V_O near the a-ZrO$_{2}$/a-SiO$_{2}$ interface, a-ZrO$_{2}$ side, 3.0 Å from interface 2, site with 4 Zr nearest neighbors | TASK (remark: one site in one model; the glass itself may hold the carrier; a lower structure may be missing; the same calculation in HSE06 missed its lab check) | (+2/0) charge transition level above the VBM of amorphous ZrO$_{2}$ 4.35 eV
V_O with added H near the a-ZrO$_{2}$/a-Al$_{2}$O$_{3}$ interface, 0.1 Å deep in a-Al$_{2}$O$_{3}$, measured from interface 1 | HSE06 (remark: one site in one model; the glass itself may hold the carrier; this method missed its lab check) | (+1/0) charge transition level above the VBM of amorphous ZrO$_{2}$ 4.56 eV